DFT results

At the r2SCAN meta-GGA level, tetragonal calcium scandium indium oxide (Ca2Sc2InO2) (I4/mmm, no. 139) shows a formation energy of -1.90 eV per atom.
According to r2SCAN meta-GGA, hexagonal silicon carbide (SiC) (P-6m2, no. 187) has a formation energy of -0.15 eV per atom. Experiment gives SiC (phase not stated) a formation enthalpy of -65.3 kJ/mol (298 K, marked uncertain).